H diffusion along the coincidence interface of Mo(110) with two sheets of graphene, matched at 16:22 surface cells, rotated by 6.2°, graphene strained by -0.1% and -2.6% / r2SCAN+rVV10 (remark: the same calculation in r2SCAN missed its lab check; an idealized interface) / ΔE_sub of H relative to the most stable H state there 1.14 eV / E(H_i) − E(most stable H state there) 0.00 eV